Calculated properties

SrCa$_3$O$_4$ in Pm-3m, #221 (+3% (001) biaxial strain) was studied in DFT (r2SCAN), where its atomic volume equals 15.4 Å³ per atom.
Within DFT (PBEsol), CsErS2 in R-3m is found to have a highest spin moment of any atom of 2.782 μ_B.
Within DFT (r2SCAN), CsLiTeCl$_6$ in P312, #149 (pressurized to 2 GPa) is found to have a relative change in volume ΔV/V$_0$ of -10.45 %.
TaPtAl in F-43m, #216 (uniaxially strained by -3.6% along [110]) was studied in DFT (r2SCAN), where its ΔE vs. the undeformed cell equals 17.52 meV atom⁻¹ and its uniaxial normal stress (compression negative) equals -8.219 GPa.
Within PET-MAD-S 1.6 (machine-learned potential), Si$_5$C$_4$Ge in I-4, #82 (remark: without LO-TO splitting) is found to have a highest Γ-point phonon frequency of 765 cm^-1.
Within SevenNet-l3i5 (machine-learned potential), HfIrCo4 in F-43m is found to have a ΔE$_f$ of -0.31 eV atom⁻¹.
Within OFR2, TiFeCuIn in F-43m (remark: not the ground state) is found to have a near-Fermi-level density of states (DOS, window half-width ≈ 0.2 eV) of 0.569 states/eV per atom, a ⟨v$_F$⟩ of 3.423 10⁵ m/s, a spin polarization around the Fermi energy of 13.54 % and a highest spin moment of any atom of 1.904 μ_B.
Within DFT (LDA), Ag2TeI6 in P-31m is found to have an atomic volume of 32.8 Å³ per atom.
Within DFT (r2SCAN), KAgZn$_3$O$_4$ in Cm, #8 is found to have a computed smallest direct gap of 0.753 eV.
WGa in Cmcm, #63 was studied in RPA@r2SCAN (remark: doubtful: it includes the strain energy of another functional's geometry), where its ΔE$_f$ equals 0.24 eV atom⁻¹.
Within DFT (PBEsol), AgIn4 in C2/m (remark: without LO-TO splitting) is found to have a highest Γ-point phonon frequency of 124 cm^-1.
V3Re2WP6 in P-31m was studied in RPA@r2SCAN, where its ΔE$_f$ equals -0.56 eV atom⁻¹.
Within vdW-DF-cx, IrPt$_2$Al$_2$ in P-3m1, #164 (pressurized to 10 GPa) is found to have an atomic volume of 14.6 Å³ per atom.
Within PET-OMat-S (machine-learned potential), MgPb$_2$Sn$_2$Se$_5$ in R3m, #160 is found to have a lowest zone-center optical phonon frequency (negative if imaginary) of 29.13 cm^-1.
Within DFT (r2SCAN), W$_5$Ag in Cmmm, #65 (+1% (001) biaxial strain) is found to have a longest W–X distance (X = first-shell neighbor) of 3.282 Å and a perpendicular strain ε$_⊥$ along the (001) normal of -0.916 %.
HfTe$_2$ in P6$_3$mc, #186 was studied in r2SCAN+rVV10, where its lowest zone-center optical phonon frequency (negative if imaginary) equals 16.28 cm^-1.